DFT results

otherwise unpassivated InN(10-10) surface, reaction NH2* → NH* + H* (decomposition of an adsorbed fragment; the group's H moves to a surface N atom that is three or more bonds from its site, and its N atom bonds to a surface In atom that is two bonds from its site) at two bonded surface atoms (In-NH2 and N-H), 1.61 nm² cell by r2SCAN+rVV10 (remark: the surface rearranged as it relaxed) => Bader charge of reacting In (TS) 1.55 e, Bader charge of reacting H (TS) 0.45 e